DFT results

orthorhombic Fe3Al2Si4 (010)/orthorhombic SrV2O6 (001) stack
functional: r²SCAN+rVV10
remark: this method failed a lab check: work of separation
work of separation: 2.08 J/m²

P4/nmm LaOCl(001) on Pm-3m CsAu(110)
functional: r²SCAN+rVV10
work of separation: 0.292 J/m²
shortest distance across: 3.29 Å
interface dipole: 0.820 eV

ScZr on amorphous HfO2
functional: r²SCAN
remark: a learned potential made the glass
work function of the parted electrode: 3.19 eV
unrelaxed work of separation: 3.98 J/m²

HfO2 with an AlPd metal gate
functional: r²SCAN with HSE06 band edges
remark: a learned potential made the glass; doubtful
hole barrier: 4.01 eV

ZrO2 with a Fe3Cd metal gate
functional: r²SCAN with HSE06 band edges
remark: a learned potential made the glass; doubtful
hole barrier: 3.99 eV

Sb2Te2Se/GeI2 vdW heterojunction
functional: HSE06 with r²SCAN's spin-orbit shift
theoretical lower sheet's gap: 2.66 eV
theoretical upper sheet's gap: 0.762 eV

tetragonal NbP (103)/wurtzite-kesterite Ag2ZnSiS4 (010) stack
functional: r²SCAN+rVV10
remark: this method failed a lab check: work of separation
work of separation: 0.799 J/m²

body-centered cubic Na (110)/cubic LaRh2 (111) stack
functional: r²SCAN+rVV10
work of separation: 1.19 J/m²
shortest distance across: 2.83 Å
contact potential: -0.149 eV

I4/mcm SrS2(112) on Pm-3m BaSnO3(110)
functional: r²SCAN+rVV10 with HSE06 band edges
valence offset (film less substrate): 2.85 eV
conduction offset (film less substrate): 2.64 eV

F-43m GaAs(110) on Fm-3m AgCl(100)
functional: r²SCAN+rVV10 with HSE06 band edges
valence offset (film less substrate): 1.70 eV
conduction offset (film less substrate): 0.650 eV

face-centered cubic Au (100)/orthorhombic SrH2 (011) stack, coincidence cell 3
functional: r²SCAN+rVV10
remark: this method failed a lab check: work of separation
work of separation: 1.56 J/m²

cubic SrTe (100)/cubic Si (111) stack, coincidence cell 3
functional: r²SCAN+rVV10
shortest distance across: 2.72 Å

Ba2CaP2 (#63)
functional: HSE06 with spin-orbit coupling where it matters, over all directions
electron effective mass: 0.40 electron masses

A15 Nb3Au (100)/tetragonal FePt (001) stack
functional: r²SCAN+rVV10
work of separation: 4.76 J/m²
shortest distance across: 2.69 Å
contact potential: -0.780 eV

tetragonal CoGa3 (100)/orthorhombic CaAg (001) stack
functional: r²SCAN+rVV10
work of separation: 1.97 J/m²
shortest distance across: 2.60 Å
contact potential: 1.23 eV

hexagonal AlB2 (10-11)/tetragonal Cu2HgSiTe4 (110) stack, coincidence cell 3
functional: r²SCAN+rVV10
remark: this method failed a lab check: work of separation
work of separation: 1.10 J/m²

TaC on InGaP2(001)
functional: r²SCAN
interface energy: 0.990 J/m²

MgGeAs2 (I-42d)
functional: r²SCAN+rVV10
formation energy: -0.34 eV per atom

monoclinic SrAl4O7 (001)/tetragonal CdZnTe2 (112) [zincblende (110)] junction, coincidence cell 2
functional: r²SCAN+rVV10 with HSE06 band edges
valence offset (film less substrate): -2.45 eV
conduction offset (film less substrate): 1.62 eV

Pm-3m CsPbCl3(100) on R-3c Al2O3(0001)
functional: r²SCAN+rVV10 with HSE06 band edges
valence offset (film less substrate): 2.76 eV
conduction offset (film less substrate): -3.88 eV

tetragonal TeO2 (110)/cubic Ca3BiN (110) stack
functional: r²SCAN+rVV10
work of separation: 2.15 J/m²
shortest distance across: 1.96 Å
interface dipole: 1.98 eV

orthorhombic AlInN2 (100) [wurtzite (11-20)]/orthorhombic Mg2SiO4 (101) stack
functional: r²SCAN+rVV10
work of separation: 1.76 J/m²
shortest distance across: 2.00 Å
interface dipole: 0.813 eV

trigonal Te (10-10)/tetragonal Ag2BaGeS4 (110) junction
functional: r²SCAN+rVV10 with HSE06 band edges
valence offset (film less substrate): -0.110 eV
conduction offset (film less substrate): -1.32 eV

Bi2Te3/PtS2 vdW heterojunction
functional: r²SCAN+rVV10 with HSE06 band edges
electron barrier from the lower sheet into the upper: -0.861 eV